Calculated properties

When non-polar orthorhombic (Pbcn) ZrO2 with S on 3.12% of the anion sites (Zr32O62S2 supercell, cell shape and volume relaxed to zero stress) is calculated with r2SCAN+rVV10, the mean qB(Zr) is 2.68 e, the mean qB(O) is -1.34 e and the mean qB(S) is -1.18 e.